DFT results

compound & space group & theory & result \\
\hline
orthorhombic GdAuAs2 (gadolinium gold arsenide) & Pnma & DFT (r2SCAN) & C44 65.0 GPa; C55 35.4 GPa; C66 36.4 GPa \\
triclinic SrAg2SnSe3S & P1 & r²SCAN+rVV10 & C24 -2.3 GPa; C25 1.6 GPa; C26 9.0 GPa; C34 -2.0 GPa; C35 -3.0 GPa; C36 3.9 GPa \\